First-principles data

* OH-terminated α-cristobalite SiO2(101) with 4.9 single Si-OH groups per nm², band of the Mo-O stretch of O bonded to Mo (one mode per cell) at the reacting site before the step O-MoOCl3* + H → O-MoOCl2* + HCl (earlier: MoOCl4 binds at O-H and loses Cl as HCl), 1.6 nm² cell: GGA-PBEsol (remark: not checked against measurements) absolute IR intensity A per cell (E-field perpendicular to the surface) 11 km/mol